Simulation summary

As measured, unstrained ZnS (zincblende, F-43m) has a band gap of 3.68 eV (300 K). When zinc blende ZnS [F-43m] ((111) in-plane biaxial strain of +1%) is calculated with SCAN, the computed electronic band gap is 2.5 eV.
Measurements on SnAu (B8_1, P63/mmc) find a band gap of 0 eV (a metal, no gap). When SnAu [P-6m2] is calculated with N12, the computed electronic band gap is 0.0 eV.
We ran LDA on Hf2PbBaO6 [Imm2] and found that its computed electronic band gap is 3.6 eV.
When AlGaInAs3 [Cc] is calculated with HSE06, the computed electronic band gap is 1.5 eV.
We ran HSE06 on CaCN2 [P63/mmc] and found that its computed electronic band gap is 4.8 eV.
We ran HSE06 on Cu2Ca2NAs [P-6m2] and found that its computed electronic band gap is 0.0 eV.
When RbC2N2Br [C2/m] ((001) in-plane biaxial strain of -2.25%) is calculated with evGW@r2SCAN, the computed electronic band gap is 9.2 eV.
We ran r2SCAN+SOC on V3TaGe2C2 [P3m1] and found that its computed electronic band gap is 0.0 eV.